Calculated properties

Compound; Symmetry; Method; Spectral width of the hyperbolic regime [eV]; Average imaginary part of the interband relative permittivity (800–2500 nm)
Y₂Co₂NiB₆ (yttrium cobalt nickel boride); Cmmm; r2SCAN; 0.00; 37
Ti-Ta-Mo compound TiTa₂Mo; P4/mmm; r2SCAN; 0.00; 45
Mg5In2; Ibam; r2SCAN; 0.00; 45
Ca2Zn3Al5; P-4m2; r2SCAN; 0.13; 28
Ni₈P (nickel phosphide); I4/mmm; r2SCAN; 0.00; 53
MgZn2-type ErTc₂; -; r2SCAN; 0.00; 65
Ca-Ni-Sn compound Ca₂Ni₃Sn₂; Pmma; r2SCAN; 0.00; 31
SnIrS₃ (tin iridium sulfide); P2₁/m; r²SCAN+rVV10; 0.06; 7.9
Mg-In-Ga compound Mg₈In₂Ga₃; Cmmm; r2SCAN; 0.00; 34
Y4PdPt2; R-3m; r2SCAN; 0.00; 32
Y₄RhSe₃ (yttrium rhodium selenide); Cmmm; r2SCAN; 0.00; 15
Ti-Ta-Nb compound Ti₄TaNb₂; P1̄; r2SCAN; 0.00; 58
CuZn2; Cmcm; r2SCAN; 0.00; 7.6
Mg-Zr-Ag compound MgZrAg₂; P4/mmm; r2SCAN; 0.00; 27
Pt-Ga compound Pt₂Ga; Pmma; r2SCAN; 0.00; 38
Ba-Pt-Ga compound Ba₂Pt₅Ga₄; Fmmm; r2SCAN; 0.00; 50
La-Sc-Al compound LaSc₄Al₅; P4/mmm; r2SCAN; 0.00; 33
Y-Ir-In compound YIr₂In₇; I4/mmm; r2SCAN; 0.00; 28
Mo-Cu compound MoCu₄; I4/mmm; r2SCAN; 0.00; 47
La-Y-Rh-Ga compound LaYRh₂Ga₂; P3̄m1; r2SCAN; 0.00; 35
Mg-Pd-Ga compound Mg₃PdGa₃; C2/m; r2SCAN; 0.00; 51
Pd₂PtP (palladium platinum phosphide); Pnma; r2SCAN; 0.00; 36
Ca-Pd-Ag compound Ca₆PdAg₅; Cmmm; r2SCAN; 0.00; 8.5
Mn-Co-Ga compound MnCo₅Ga₂; I4/mmm; r2SCAN; 0.00; 34